[DFT-HSE06] Co₄AgAl₅(110) surface (P4/mmm, tetragonal), 6.0 Å film: density of states within about 0.2 eV of the Fermi level = 0.433 states/eV per atom
[DFT-r2SCAN] MoNiB₂(010) surface (P2₁/m, monoclinic), 4.5 Å film: density of states within about 0.2 eV of the Fermi level = 0.637 states/eV per atom
[r²SCAN+SOC] HfMoAs (P6̄2m, hexagonal): density of states within about 0.2 eV of the Fermi level = 0.345 states/eV per atom
[r²SCAN+SOC] VSe₅ (Cmcm, orthorhombic), 2D slab, 1 layer (remark: doubtful: the k-mesh, or the interpolation on it, may be too coarse): density of states within about 0.2 eV of the Fermi level = 0.111 states/eV per atom
[DFT-PBEsol] Sc5Cu4Al, (101) film, about 13 Å thick ({510} on the underlying cubic axes), with Au for the outermost Cu: density of states within about 0.2 eV of the Fermi level = 0.866 states/eV per atom, largest spin moment on one atom = 0.001 μB, spin polarisation near the Fermi level = 1.62 %
[DFT-r2SCAN] SmPtSi (I41md): density of states within about 0.2 eV of the Fermi level = 1.338 states/eV per atom, spin polarisation near the Fermi level = 61.69 %, largest spin moment on one atom = 5.216 μB
[DFT-PBEsol] CrIr₂Zn (P4/mmm, tetragonal): density of states within about 0.2 eV of the Fermi level = 0.663 states/eV per atom, mean Fermi velocity = 4.989 10⁵ m/s, shear modulus (Hill average) = 135.2 GPa, Young's modulus (Hill average) = 347.1 GPa, elastic constant C11 = 538.8 GPa, elastic constant C12 = 112.2 GPa
[WC] Nb₄Ru (C2/m, monoclinic): density of states within about 0.2 eV of the Fermi level = 0.769 states/eV per atom
[DFT (LDA)] Au₃Ag₄In₂(100) surface (C2/m, monoclinic), 8.8 Å film (remark: doubtful): density of states within about 0.2 eV of the Fermi level = 0.348 states/eV per atom
[optB88-vdW] Au₈Sb(110) surface (I4/mmm, tetragonal), 12.6 Å film: density of states within about 0.2 eV of the Fermi level = 0.392 states/eV per atom
[BLYP] Hf₂RuRh(110) surface (P4/mmm, tetragonal), 9.1 Å film: density of states within about 0.2 eV of the Fermi level = 0.538 states/eV per atom
[AM05] Cu₃Al₅(100) surface (C2/m, monoclinic), 9.2 Å film (remark: doubtful): density of states within about 0.2 eV of the Fermi level = 0.260 states/eV per atom
[DFT-PBEsol] Mn₄FeNi₅(101) surface (P4/mmm, tetragonal), 10.7 Å film: density of states within about 0.2 eV of the Fermi level = 0.731 states/eV per atom, largest spin moment on one atom = 3.878 μB
[DFT-HSE06] Pt2AgZn2, (100) film, about 7 Å thick (on the ordered crystal's own axes), with Ni for the outermost Pt: density of states within about 0.2 eV of the Fermi level = 0.301 states/eV per atom
[mTASK] Nb4NiAs (P4/mcc), (101) surface, 7.8 Å film: density of states within about 0.2 eV of the Fermi level = 0.820 states/eV per atom
[HSE12s] LaNiCu2 (P-1), (001) surface, 18.0 Å film: density of states within about 0.2 eV of the Fermi level = 0.495 states/eV per atom
[vdW-DF-cx] LaZn₃Al (I4mm, tetragonal): density of states within about 0.2 eV of the Fermi level = 0.443 states/eV per atom
[DFT-HSE06] YMnFeGe₂, slab model of the (100) surface, about 8 Å thick: density of states within about 0.2 eV of the Fermi level = 0.314 states/eV per atom, spin polarisation near the Fermi level = 46.91 %, largest spin moment on one atom = 3.785 μB
[DFT-PBEsol] CoZnSn, (100) film, about 10 Å thick (on the ordered crystal's own axes), with Fe for the outermost Co: density of states within about 0.2 eV of the Fermi level = 0.811 states/eV per atom, spin polarisation near the Fermi level = -25.39 %, largest spin moment on one atom = 2.131 μB
[HSEsol] SrPd2Ga (P63/mmc), (10-10) surface, 7.5 Å film (remark: doubtful): density of states within about 0.2 eV of the Fermi level = 0.226 states/eV per atom
[DFT-r2SCAN] Cu3Au-type Pt₃In(111) surface, 4.6 Å film (remark: doubtful): density of states within about 0.2 eV of the Fermi level = 0.969 states/eV per atom
[HSE12s] RbCuFCl₂(100) surface (I4/mcm, tetragonal), 3.6 Å film (remark: doubtful: the k-mesh, or the interpolation on it, may be too coarse): density of states within about 0.2 eV of the Fermi level = 0.229 states/eV per atom
[rev-vdW-DF2] HfTi₄N₄(001) surface (I4/m, tetragonal), 6.3 Å film: density of states within about 0.2 eV of the Fermi level = 0.410 states/eV per atom
[HISS] ZrAu₂ (I4/mmm, tetragonal): density of states within about 0.2 eV of the Fermi level = 0.374 states/eV per atom, mean Fermi velocity = 2.557 10⁵ m/s